Simulation summary

Sn2SiGe3 (I-4m2), neutral Ge vacancy (next to 4 Sn), 30-atom cell, from the pure elements; DFT (PBEsol); formation energy: 1.07 eV
IrNi2Pd3 (Amm2); r2SCAN meta-GGA; net magnetic moment: 0.63 μB/atom
cassiterite (tin(IV) oxide), zinc at the tin position (ZnSn), substituted fraction x = 1/8; mBEEF (remark: doubtful: it includes the strain energy of another functional's geometry); substitution energy: 5.20 eV
(10$\bar{1}$0) intermetallic La$_{3}$In$_{2}$Ga surface (P$\bar{3}$m1, no. 164), t$_{film}$ = 14.1 Å; r2SCAN meta-GGA; density of states within about 0.2 eV of the Fermi level: 0.565 states/eV per atom
Ni$_{3}$GeSe$_{4}$ (I$\bar{4}$2m, no. 121), neutral nickel vacancy (VNi) (site 2 of 2), supercell of 32 atoms; HSE12s (remark: doubtful: the cells may be in different spin or electronic states, so their differences needn't come from the stated change); density of states within about 0.4 eV of the Fermi level: 0.457 states/eV per atom
intermetallic TiNbWAl (P4mm, no. 99); rev-vdW-DF2 (remark: doubtful: it includes the strain energy of another functional's geometry); formation energy: -0.22 eV/atom
(100) intermetallic CaGa$_{4}$ surface (I4/mmm, no. 139), t$_{film}$ = 10.8 Å; DFT-LDA (remark: doubtful: it includes the strain energy of another functional's geometry); surface energy: 0.85 J/m2
barium strontium telluride BaSr$_{2}$Te$_{3}$ (C2/c, no. 15); r2SCAN meta-GGA; elastic Debye temperature: 199.3 K